Computed values

Calculations on Zr3GeO8 (I-42m, tetragonal) with DFT-HSE06 (remark: with a line 69% as strong at 549 cm⁻¹) yield a strongest Raman line above 50 cm⁻¹ in HSE06 of 333 cm⁻¹.

With DFT-HSE06, we obtain for monoclinic HfO2 (P21/c, monoclinic) a strongest Raman line above 50 cm⁻¹ in HSE06 of 499 cm⁻¹, a scattering efficiency of the strongest Raman line above 50 cm⁻¹ in HSE06 of 69.8 10⁻⁹ per cm and steradian, a scattering efficiency of all the Raman lines above 50 cm⁻¹, longitudinal ones aside, in HSE06 of 349.8 10⁻⁹ per cm and steradian, a share of the strongest Raman line in the spectrum's area, in HSE06 of 20 % and a highest vibration at Γ, without the longitudinal shift, in HSE06 of 774 cm⁻¹. Experimentally, it has a highest zone-centre phonon of 774 cm⁻¹ (monoclinic, highest Raman-active mode, Raman spectroscopy).